Computed values

When Th3Ga2 [P4/mbm] is calculated with DFT (r2SCAN), the principal EFG component Vzz at the Ga site is -2.23 ×10²¹ V/m², the η of the EFG at Ga is 0.63, the Ga NQCC (absolute value) is 9.21 MHz and the highest pure quadrupole resonance frequency of gallium is 4.90 MHz.

When Ca3Pt2Au [Cmmm] is calculated with DFT (r2SCAN), the principal EFG component Vzz at the Pt site is 2.26 ×10²¹ V/m², the η of the EFG at Pt is 0.83, the principal EFG component Vzz at the Au site is -1.47 ×10²¹ V/m², the η of the EFG at Au is 0.40, the Au NQCC (absolute value) is 19.4 MHz and the highest pure quadrupole resonance frequency of gold is 9.95 MHz.

When FePdPt [C2/c] is calculated with DFT (r2SCAN), the principal EFG component Vzz at the Pt site is 5.30 ×10²¹ V/m² and the η of the EFG at Pt is 0.98.

We ran DFT (r2SCAN) on Hg3ZrSe2F6 [P-3m1] and found that its principal EFG component Vzz at the Hg site is -57.4 ×10²¹ V/m², its η of the EFG at Hg is 0.20, its Hg NQCC (absolute value) is 537 MHz and its highest pure quadrupole resonance frequency of mercury is 270 MHz.